DFT results

We ran DFT-r2SCAN on orthorhombic Y2FeC2 (space group Pnma) and found that its calculated density is 5.53 g/cm³, its E_hull (compound itself excluded from the hull) is 80 meV atom⁻¹, its cohesive energy per atom is 5.92 eV/atom and its DOS at E_F is 0.33 per eV per atom.
When monoclinic K2HgI4 (space group P21) is calculated with r2SCAN+rVV10, the incompressibility is 12 GPa.
When orthorhombic HfRuAl (space group Pnma) is calculated with DFT-r2SCAN, the cell volume per atom is 16.7 Å^3/atom.
When orthorhombic EuCd2 (space group Imma) is calculated with DFT-r2SCAN, the shear modulus G is 13.7 GPa and the Young's modulus is 37 GPa.